Within harmonic transition-state theory on r2SCAN+rVV10//rev-vdW-DF2, the fragmentation of adsorbed SiHCH₃ into CH₃ and SiH adspecies on Si-terminated Mo₅Si₃(110) (remark: the same calculation in rev-vdW-DF2 missed its lab check on barriers) is found to have a 200 °C forward rate constant, log10(k/s⁻¹) of -4.1, a 300 °C forward rate constant, log10(k/s⁻¹) of -1.2, a 400 °C forward rate constant, log10(k/s⁻¹) of 0.8 and a base-10 logarithm of the per-site reverse rate constant in s⁻¹ at 300 °C and unit coverages of 1.3. the conversion of Al(N(CH₃)₂)3 and NiCl₂ into Al(N(CH₃)₂)3Cl and NiCl (all adsorbed) on the aluminum-terminated (100) face of NiAl was studied in harmonic transition-state theory on r2SCAN+rVV10//rev-vdW-DF2 (remark: the same calculation in rev-vdW-DF2 missed its lab check on barriers; close to its periodic image, so may depend on the cell's size), where its log10 of the forward reaction rate per site in s⁻¹ at unit coverages and 200 °C equals 1.3, its log10 of the forward reaction rate per site in s⁻¹ at unit coverages and 300 °C equals 3.2, its log10 of the forward reaction rate per site in s⁻¹ at unit coverages and 400 °C equals 4.5 and its base-10 logarithm of the per-site reverse rate constant in s⁻¹ at 300 °C and unit coverages equals 6.4.